Computed values

LaYNi2O7 (space group Imma) was studied in r2SCAN+U, where its bulk modulus K equals 191 GPa. In experiments on AlAs (zincblende, F-43m), the bulk modulus is 77 GPa. Within r2SCAN+rVV10, wurtzite AlAs (space group No. 186) is found to have a bulk modulus K of 77 GPa. InCrS3 (space group No. 161) was studied in HSE06, where its calculated lowest direct bandgap equals 1.73 eV and its calculated fundamental gap including spin–orbit effects equals 1.62 eV. BeB2O4 (space group R-3) was studied in first-order quasi-harmonic phonons in HSE06 (with r2SCAN's k-mesh correction), where its V(300 K) from first-order QHA with HSE06 equals 7.14 Å³ per atom and its HSE06 share of the thermal expansion from γ > 0 modes offset by γ < 0 modes at 300 K equals 0.00 %. Al2CrV3O12 (space group No. 12) was studied in derived from displacements and Berry phases for the dielectric response (r2SCAN+U), where its lowest polar phonon frequency equals 159 cm-1. TlPb4LaSe6 (space group No. 141) was studied in r2SCAN+rVV10, where its volume equals 29.6 Å³ per atom. NaBiFeNbO6 (space group No. 146) was studied in r2SCAN+U (remark: without LO-TO splitting), where its ω_max(Γ) equals 809 cm-1. CdMnFe4O8 (space group No. 216) (temperature: 300, grain: 50) was studied in Boltzmann equation in r2SCAN+U (remark: without scattering by spins), where its average lattice thermal conductivity at 300 K from the Boltzmann transport equation with r2SCAN+U equals 10.20 W m⁻¹ K⁻¹, its smallest principal value of the lattice thermal conductivity tensor at 300 K from the Boltzmann transport equation with r²SCAN+U equals 10.20 W m⁻¹ K⁻¹, its lattice thermal conductivity anisotropy κ_max/κ_min at 300 K (r2SCAN+U, BTE) equals 1.00 and its orientationally averaged lattice contribution to the thermal conductivity for a crystallite size of 50 nm at 300 K (DFT+U, r2SCAN functional) equals 4.1 W m⁻¹ K⁻¹. GeS2 (space group I-42d) was studied in r2SCAN, where its maximum directional lattice thermal conductivity at 300 K from the Boltzmann transport equation with r2SCAN equals 8.96 W m⁻¹ K⁻¹. SbTe (space group No. 225) was studied in r2SCAN+rVV10, from the optical spectrum, where its ωp,intra equals 10.42 eV. Ni2In2O7 (space group No. 227) (temperature: 300, grain: 50) was studied in r2SCAN+U, where its c-axis lattice thermal conductivity at 300 K from the Boltzmann transport equation with r2SCAN+U equals 7.41 W m⁻¹ K⁻¹ and its κL/κL,bulk for 50 nm grains at 300 K (r2SCAN+U) equals 53 %. the ScNi2B2C (0 1 0) surface (space group No. 63) (non-spin-polarized) was studied in r2SCAN, where its E_surf equals 1.80 J m-2.